* 4H-SiC, complex formed by a Ge-on-Si substitution and the C vacancy, 4H stacking, q = 0, on lattice sites C (4 × Si, d = 1.89 Å) and Si (4 × C, d = 1.89–1.90 Å): r2SCAN (remark: such values missed their lab check; the frozen core may make Si's shifts 10 to 20% too large) initial-state Si 2p binding-energy shift from the perfect crystal (one atom 2.2 Å from the defect's centre) 0.32 eV, initial-state Si 2p binding-energy shift from the perfect crystal (mean over 2 atoms 2.4 Å from the defect's centre) 0.15 eV, initial-state Si 2p binding-energy shift from the perfect crystal (mean over 4 atoms 3.2 Å from the defect's centre) -0.09 eV, initial-state Si 2p binding-energy shift from the perfect crystal (mean over 2 atoms 4.9 Å from the defect's centre) 0.20 eV, initial-state Si 2p binding-energy shift from the perfect crystal (one atom 5.2 Å from the defect's centre) 0.21 eV
* β-Si3N4, complex formed by a Si antisite on the N site and a Ti-on-Si substitution, q = +1, N site (3 × Si, 1.73 Å): r2SCAN (remark: such values missed their lab check; the frozen core may make Si's shifts 10 to 20% too large) initial-state Si 2p binding-energy shift from the perfect crystal (one atom 1.2 Å from the defect's centre) -1.57 eV, initial-state Si 2p binding-energy shift from the perfect crystal (one atom 2.7 Å from the defect's centre) 0.71 eV, initial-state Si 2p binding-energy shift from the perfect crystal (mean over 2 atoms 3.0 Å from the defect's centre) -0.20 eV, initial-state Si 2p binding-energy shift from the perfect crystal (one atom 3.1 Å from the defect's centre) 0.41 eV, initial-state Si 2p binding-energy shift from the perfect crystal (one atom 3.3 Å from the defect's centre) 0.41 eV, initial-state Si 2p binding-energy shift from the perfect crystal (one atom 3.5 Å from the defect's centre) 0.42 eV
* Si2N2O (space group Cmc21, No. 36), complex formed by an Al-on-Si substitution and an O antisite on the N site, defect charge of 0: r2SCAN (remark: such values missed their lab check) initial-state Si 2p binding-energy shift from the perfect crystal (mean over 2 atoms 3.7 Å from the defect's centre) -0.30 eV